According to PBEsol, wurtzite Zn0.67Mg0.33O with 16.7% Sr on the cation sublattice (σ = 0, single SQS configuration, Zn24Mg16Sr8O48) (remark: not checked against measurements) has a kt^2 of 13.9 %.